DFT results

When Nb on Hf's site next to interstitial F in monoclinic HfO2 (P21/c) (in its lowest form at each charge) is calculated with DD-r2SCAN (remark: not checked against measurements), the lowest principal value of the elastic dipole (positive if it expands the crystal) (charge 0) is -6.6 eV, the middle principal value of the elastic dipole (positive if it expands the crystal) (charge 0) is -0.7 eV and the highest principal value of the elastic dipole (positive if it expands the crystal) (charge 0) is 3.9 eV.
We ran HSE06 hybrid DFT on a P–Mg defect pair (P$_{N}$–Mg$_{Ga}$) in wurtzite gallium nitride (No. 186) (minimum-energy configuration at every charge state) (remark: not checked against measurements) and found that its lowest principal value of the elastic dipole (positive if it expands the crystal) (charge 0) is 12.4 eV, its middle principal value of the elastic dipole (positive if it expands the crystal) (charge 0) is 24.1 eV and its highest principal value of the elastic dipole (positive if it expands the crystal) (charge 0) is 24.1 eV.
We ran HSE06 hybrid DFT on Be on C's site next to interstitial H in C (Fd-3m) (in its lowest form at each charge) and found that its lowest principal value of the elastic dipole (positive if it expands the crystal) (charge 0) is 8.9 eV, its middle principal value of the elastic dipole (positive if it expands the crystal) (charge 0) is 21.8 eV and its highest principal value of the elastic dipole (positive if it expands the crystal) (charge 0) is 23.4 eV.
We ran r2SCAN meta-GGA on Ca on Al's site next to interstitial Cu in alpha-Al2O3 (R-3c) (in its lowest form at each charge) (remark: not checked against measurements) and found that its lowest principal value of the elastic dipole (positive if it expands the crystal) (charge 0) is 31.3 eV, its middle principal value of the elastic dipole (positive if it expands the crystal) (charge 0) is 38.1 eV and its highest principal value of the elastic dipole (positive if it expands the crystal) (charge 0) is 38.1 eV.
When As on Si's site next to interstitial N in 4H-SiC (P63mc) (in its lowest form at each charge) is calculated with HSE06 hybrid DFT (remark: not checked against measurements), the lowest principal value of the elastic dipole (positive if it expands the crystal) (charge 0) is 4.4 eV, the middle principal value of the elastic dipole (positive if it expands the crystal) (charge 0) is 12.5 eV and the highest principal value of the elastic dipole (positive if it expands the crystal) (charge 0) is 34.9 eV.
We ran r2SCAN meta-GGA on the Ag interstitial (Ag$_{i}$) in rutile tin dioxide (No. 136) (most stable configuration on the diffusion path) (remark: not checked against measurements) and found that its lowest principal value of the elastic dipole (positive if it expands the crystal) (charge +1, Fermi level at the valence band top) is 12.8 eV, its middle principal value of the elastic dipole (positive if it expands the crystal) (charge +1, Fermi level at the valence band top) is 17.6 eV and its highest principal value of the elastic dipole (positive if it expands the crystal) (charge +1, Fermi level at the valence band top) is 17.6 eV.
When Zr on Si's site next to interstitial Na in α-quartz SiO2 (P3221) (in its lowest form at each charge) is calculated with DD-r2SCAN (remark: not checked against measurements), the lowest principal value of the elastic dipole (positive if it expands the crystal) (charge +1, Fermi level at the valence band top) is 2.3 eV, the middle principal value of the elastic dipole (positive if it expands the crystal) (charge +1, Fermi level at the valence band top) is 5.5 eV and the highest principal value of the elastic dipole (positive if it expands the crystal) (charge +1, Fermi level at the valence band top) is 16.3 eV.
We ran DD-r2SCAN on a vacancy–Si defect pair (V$_{Hf}$–Si$_{Hf}$) in hafnium silicate (No. 141) (minimum-energy configuration at every charge state) (remark: the supercell may bias an open shell's anisotropy; not checked against measurements) and found that its lowest principal value of the elastic dipole (positive if it expands the crystal) (charge -1, Fermi level at the valence band top) is -0.7 eV, its middle principal value of the elastic dipole (positive if it expands the crystal) (charge -1, Fermi level at the valence band top) is 9.8 eV and its highest principal value of the elastic dipole (positive if it expands the crystal) (charge -1, Fermi level at the valence band top) is 22.0 eV.
When Ti on Al's site next to Y on Al's site in wurtzite AlN (P63mc) (in its lowest form at each charge) is calculated with DD-r2SCAN (remark: not checked against measurements), the lowest principal value of the elastic dipole (positive if it expands the crystal) (charge -1, Fermi level at the valence band top) is 8.4 eV, the middle principal value of the elastic dipole (positive if it expands the crystal) (charge -1, Fermi level at the valence band top) is 36.9 eV and the highest principal value of the elastic dipole (positive if it expands the crystal) (charge -1, Fermi level at the valence band top) is 37.6 eV.
When an Y–Ga defect pair (Y$_{Zr}$–Ga$_{Hf}$) in HZO (No. 7) (ordered alloy, ground-state structure in each charge state) is calculated with HSE06 hybrid DFT (remark: not checked against measurements), the lowest principal value of the elastic dipole (positive if it expands the crystal) (charge 0) is 6.2 eV, the middle principal value of the elastic dipole (positive if it expands the crystal) (charge 0) is 13.7 eV and the highest principal value of the elastic dipole (positive if it expands the crystal) (charge 0) is 15.8 eV.
When a Sb–Pt defect pair (Sb$_{Si}$–Pt$_{Si}$) in diamond cubic silicon (minimum-energy configuration at every charge state) is calculated with HSE06 hybrid DFT (remark: the spin is unsure), the lowest principal value of the elastic dipole (positive if it expands the crystal) (charge 0) is -1.6 eV, the middle principal value of the elastic dipole (positive if it expands the crystal) (charge 0) is 5.9 eV and the highest principal value of the elastic dipole (positive if it expands the crystal) (charge 0) is 14.6 eV.
We ran HSE06 hybrid DFT on a Se–Cu defect pair (Se$_{As}$–Cu$_{Ga}$) in zinc-blende gallium arsenide (minimum-energy configuration at every charge state) and found that its lowest principal value of the elastic dipole (positive if it expands the crystal) (charge -1, Fermi level at the valence band top) is -1.7 eV, its middle principal value of the elastic dipole (positive if it expands the crystal) (charge -1, Fermi level at the valence band top) is -1.1 eV and its highest principal value of the elastic dipole (positive if it expands the crystal) (charge -1, Fermi level at the valence band top) is -1.1 eV.
We ran DFT (PBEsol) on the Sn interstitial (Sn$_{i}$) in cubic gallium phosphide (most stable configuration on the diffusion path) (remark: a rival form or path lies close; not checked against measurements) and found that its lowest principal value of the elastic dipole (positive if it expands the crystal) (charge +2, Fermi level at the valence band top) is 16.0 eV, its middle principal value of the elastic dipole (positive if it expands the crystal) (charge +2, Fermi level at the valence band top) is 16.0 eV and its highest principal value of the elastic dipole (positive if it expands the crystal) (charge +2, Fermi level at the valence band top) is 16.4 eV.
When the Mn interstitial (Mn$_{i}$) in baddeleyite (zirconia) (most stable configuration on the diffusion path) is calculated with HSE06 hybrid DFT (remark: a rival form or path lies close; the supercell may bias an open shell's anisotropy; not checked against measurements), the lowest principal value of the elastic dipole (positive if it expands the crystal) (charge +2, Fermi level at the valence band top) is 3.8 eV, the middle principal value of the elastic dipole (positive if it expands the crystal) (charge +2, Fermi level at the valence band top) is 10.5 eV and the highest principal value of the elastic dipole (positive if it expands the crystal) (charge +2, Fermi level at the valence band top) is 14.4 eV.